compound  space group  case  method  result
Ta<sub>3</sub>Cu<sub>6</sub>La<sub>3</sub>Ba<sub>6</sub>O<sub>25</sub>  Pmm2  -  r²SCAN  magnetization M 0.00 μB/atom
Pd<sub>11</sub>NiZr<sub>4</sub>  Amm2  -  r²SCAN  G 84 GPa; Young's modulus 220 GPa
ZnMg<sub>2</sub>O<sub>3</sub>  C2/m  -  evGW0 from r²SCAN  minimum direct band gap (evGW0) 6.75 eV
AgNiCo4S8  F-43m  (100) surface  RPBE  H adsorption energy (RPBE) -0.10 eV; ΔE_OH* (RPBE) 1.03 eV; energy of adsorption of H minus that of OH using the Hammer–Hansen–Nørskov revised PBE (RPBE) functional -1.13 eV
Tc<sub>2</sub>VSb  Fm-3m  -  r²SCAN+rVV10  volume 15.0 Å³ per atom
WGa<sub>2</sub>Zn<sub>3</sub>Li<sub>6</sub>S<sub>12</sub>  P222  -  r²SCAN  ΔH<sub>f</sub> -1.08 eV atom⁻¹
LiRh8CuIn10  P4/m  -  r²SCAN+rVV10  density 10.33 g/cm3; energy above the convex hull of competing phases 48 meV atom⁻¹; cohesive energy E<sub>c</sub> 4.39 eV atom⁻¹; density of states at the Fermi energy 0.46 per eV per atom
TbS<sub>2</sub>  P2<sub>1</sub>/c  -  HSE  density 6.11 g/cm3; energy above the convex hull of competing phases 13 meV atom⁻¹
Ta<sub>2</sub>O<sub>5</sub>  P2/m  -  r²SCAN  compression modulus 190 GPa
HfBa<sub>2</sub>S<sub>4</sub>  I4/mmm  -  HSE  calculated E<sub>g</sub> (direct) 1.78 eV
YSiBO5  P3121  -  r²SCAN  compression modulus 159 GPa
AlMnTi  Imma  (101) face  r²SCAN  surface formation energy 1.77 J/m^2